| compound | space group | system | experimental value | functional | remark | ionization potential [eV] |
|---|---|---|---|---|---|---|
| Sn<sub>2</sub>GeSe<sub>6</sub> | C2/m, monoclinic | 2D form, layer number N = 1 | - | PBE+D3(BJ) | - | 5.8 |
| δ-GaSe | - | 2D form, layer number N = 1 | GaSe (phase not stated): ionisation energy = 5.4 eV | PBE+D3(BJ) | - | 5.9 |
| Sc<sub>2</sub>TiSiO<sub>7</sub> | Cm, monoclinic | (010)-oriented surface, 8.6 Å thick film | - | WC | - | 6.4 |
| ordered In<sub>0.5</sub>Ga<sub>0.5</sub>P<sub>0.5</sub>As<sub>0.5</sub> | Pm, monoclinic | (010)-oriented surface, 10.2 Å thick film | - | HSE06@PBE | - | 5.4 |
| Al<sub>2</sub>BAs<sub>3</sub> | P3m1, trigonal | (11-20)-oriented surface, 9.5 Å thick film | - | DFT (PBEsol) | - | 5.0 |
| ordered Sn<sub>0.25</sub>Si<sub>0.75</sub> | P3m1, trigonal | (11-20)-oriented surface, 4.1 Å thick hydrogen-passivated film | - | DFT-LDA | - | 5.6 |
| BN | Fmm2, orthorhombic | 2D form, layer number N = 1 | - | optB88-vdW | - | 6.1 |
| MgAl<sub>2</sub>N<sub>2</sub> | R-3m, rhombohedral | (11-20)-oriented surface, 7.6 Å thick film | - | DFT (PBE) | - | 3.9 |
| CsSrBr<sub>3</sub> | Pnma, orthorhombic | (100)-oriented surface, 8.4 Å thick film | - | DFT (PBEsol) | - | 6.6 |
| KCl | - | thin film exposing the (110) face, approximately 8 Å thick, with Na on the outermost K sites | - | DFT (PBE) | - | 6.0 |
| ScTaO<sub>4</sub> | I-4m2, tetragonal | (100)-oriented surface, 3.9 Å thick film | - | LAK | - | 7.7 |
| CsCl | - | thin film exposing the (001) face, with a thickness of about 14 Å | - | optB88-vdW | - | 6.0 |
| Sc<sub>3</sub>In<sub>2</sub>AlN<sub>6</sub> | C2/m, monoclinic | (100)-oriented surface, 13.5 Å thick film | - | DFT (PBE) | - | 3.8 |
| InN | - | thin film exposing the (11-20) face, approximately 7 Å thick, with Al on the outermost In sites | - | r2SCAN meta-GGA | - | 5.7 |
| SnSb<sub>2</sub>Te<sub>4</sub> | R-3m, rhombohedral | 2D form, layer number N = 1 | - | DFT-LDA | - | 5.1 |
| InP | - | thin film exposing the (110) face, with a thickness of about 8 Å | - | DFT (PBE) | - | 5.2 |
| Bi2O2Te | I4/mmm | (101) surface, 3.8 Å film | - | DFT (PBE) | - | 4.6 |
| HfGeO<sub>4</sub> | I4<sub>1</sub>/a, tetragonal | (001)-oriented surface, 8.0 Å thick film | - | DFT (PBEsol) | - | 7.4 |
| ordered Sb<sub>2</sub>Se<sub>1.5</sub>Te<sub>1.5</sub> | Pm, monoclinic | 2D form, layer number N = 1 | - | DFT-LDA | - | 4.7 |
| ordered Cd<sub>0.5</sub>Zn<sub>0.5</sub>S | R3m, rhombohedral | (11-20)-oriented surface, 7.9 Å thick film | - | DFT (PBEsol) | - | 6.1 |
| SnGeS4 | - | sheet | - | SCAN | - | 6.8 |
| 3R-LaCuO<sub>2</sub> | - | (11-20)-oriented surface, 3.9 Å thick film | - | DFT (PBE) | - | 4.1 |
| wurtzite AlP | P6<sub>3</sub>mc, hexagonal | (10-10)-oriented surface, 16.8 Å thick film | - | r2SCAN meta-GGA | - | 5.9 |
| BaMgC<sub>2</sub>O<sub>6</sub> | R-3m, rhombohedral | (11-20)-oriented surface, 5.0 Å thick film | - | DFT (PBEsol) | - | 6.5 |
| Ge<sub>3</sub>STe<sub>2</sub> | Cm, monoclinic | (010)-oriented surface, 8.1 Å thick film | - | DFT (PBE) | - | 4.7 |
| rock-salt SrTe | Fm-3m | (110) surface, 9.4 Å film | - | vdW-DF | - | 4.0 |
| In5P4As | R3m | (11-20) surface, 6.4 Å film | - | r2SCAN meta-GGA | - | 5.4 |
| Ga2SeS | P63mc | sheet, 3 layers | - | PBE+D3(BJ) | doubtful | 5.9 |
| BaBiO<sub>2</sub>Br | I4mm, tetragonal | (100)-oriented surface, 6.1 Å thick film | - | DFT (PBE) | - | 4.7 |
| α-quartz SiO2 | P3221 | (0001) surface, 10.9 Å film | SiO2 (amorphous): ionisation energy = 9.4 eV | PBE0@PBE | - | 10.1 |
| ordered Mg<sub>0.5</sub>Cd<sub>0.5</sub>ClBr | Cm, monoclinic | 2D form, 3-layer | - | PBEsol+D3(BJ) | doubtful | 7.3 |
| rucklidgeite (PbBi<sub>2</sub>Te<sub>4</sub>) | R-3m, rhombohedral | 2D form, 2-layer | - | LAK | - | 5.1 |